DFT results

Compound & Symmetry & Method & Remark & Result & expt. \\
\hline
MoMn$_2$F$_7$ & #5 & r2SCAN+U & - & largest atomic moment 4.25 μB; magnetisation 0.00 T; lead of parallel spins over the best other order -14 meV per magnetic atom & - \\
IrMg$_3$O$_5$ & #2 & r²SCAN & - & largest atomic moment 0.46 μB; magnetisation 0.00 T; lead of parallel spins over the best other order -20 meV per magnetic atom & - \\
Au2RuO6 & C2/m & r²SCAN & - & largest atomic moment 1.01 μB; magnetisation 0.00 T; lead of parallel spins over the best other order -43 meV per magnetic atom & - \\
PdCuCl$_4$ & #14 & r2SCAN+rVV10 & the magnetic order is undecided & largest atomic moment 0.57 μB; magnetisation 0.09 T; lead of parallel spins over the best other order -0.1 meV per magnetic atom & - \\
FeSn2Ge & Cmcm & r²SCAN & - & largest atomic moment 2.20 μB; magnetisation 0.00 T; size of the spin polarisation at Fermi level 0.00 %; lead of parallel spins over the best other order -90 meV per magnetic atom & - \\
Co3Rh2Pd & R32 & r²SCAN & - & largest atomic moment 2.17 μB; magnetisation 1.21 T; size of the spin polarisation at Fermi level 51 %; lead of parallel spins over the best other order 138.7 meV per magnetic atom & - \\
Fe4CoRh3 & Im-3m & r²SCAN & - & largest atomic moment 3.36 μB; magnetisation 2.01 T; size of the spin polarisation at Fermi level 71 %; lead of parallel spins over the best other order 153 meV per magnetic atom & - \\
rhombohedral iron(III) fluoride & - & HSE & - & largest atomic moment 4.12 μB; magnetisation 0.00 T; lead of parallel spins over the best other order -142 meV per magnetic atom & ordered moment = 4.45 μB (rhombohedral, for Fe, neutron diffraction), saturation magnetisation = 0.004 T (300 K, weak ferromagnetic moment) \\
Y$_2$Si & #51 & r²SCAN & the magnetic order is undecided & largest atomic moment 0.25 μB; magnetisation 0.02 T; size of the spin polarisation at Fermi level 12 %; lead of parallel spins over the best other order 0.0 meV per magnetic atom & - \\
BePt$_4$Pd$_6$Co$_4$ & #139 & GGA-PBEsol & the magnetic order is undecided & largest atomic moment 1.88 μB; magnetisation 0.52 T; size of the spin polarisation at Fermi level 31 % & - \\
Al$_2$Mn$_4$NbHf & #123 & r²SCAN & - & largest atomic moment 3.22 μB; magnetisation 1.01 T; size of the spin polarisation at Fermi level 22 %; lead of parallel spins over the best other order 16 meV per magnetic atom & - \\
IrNiSr$_2$O$_6$ & #14 & r2SCAN+U & - & largest atomic moment 1.71 μB; magnetisation 0.00 T; lead of parallel spins over the best other order -15 meV per magnetic atom & - \\